Computed values

We ran DFT (LDA) on Mg5Se4Te (I4/m) and found that its calculated band gap is 1.42 eV.

We ran DFT-r2SCAN on BeMgO$_2$ (I$\bar{4}$2d) and found that its formation energy is -2.88 eV atom⁻¹.

We ran MACE-MPA-0 (machine-learned potential) on Mg$_4$IrPdIn$_2$ (P$\bar{6}$m2) and found that its lowest optical phonon frequency at Γ (imaginary shown as negative) is 51.96 cm⁻¹.

When Nb$_3$Co$_8$Pt (P3m1) is calculated with DFT-PBEsol, the calculated band gap is 0.00 eV.

When CClN (I4mm) is calculated with N12 (remark: doubtful), the electron effective mass m* is 1.14 m_0.

We ran r²SCAN+D3(BJ) on HgGaBr$_4$ (P$\bar{1}$) and found that its volume is 31.2 Å³/atom.

We ran optB86b-vdW on Hf3NbC2Si2 (P3m1) (+4.5% uniaxial strain along [1-100]) and found that its average DOS within approximately ±0.2 eV of the Fermi level is 0.420 states/eV per atom.

We ran r²SCAN+rVV10 on LaYMn$_4$Si$_4$ (Cmmm) and found that its magnetization M is 0.89 μB per atom.